{"compound": "AlSCl", "space_group": "P3m1", "method": "LDA", "remark": "without LO-TO splitting", "highest optical phonon frequency at Γ [cm-1]": 579}
{"compound": "TiZrSnS6", "space_group": "Cm", "system": "(001) in-plane biaxial strain of +1.6%, no out-of-plane cell relaxation", "method": "r2SCAN+D3(BJ)", "theoretical VBM–CBM gap [eV]": 0.82}
{"compound": "MgHf4InN2", "space_group": "P-6m2", "method": "GGA-PBEsol", "bulk elastic modulus [GPa]": 135}
{"compound": "Sr2AgAuCu2Si4", "space_group": "C222", "method": "MS1", "density of electronic states g(E) within roughly 0.2 eV on either side of the Fermi level [states/eV per atom]": 0.297}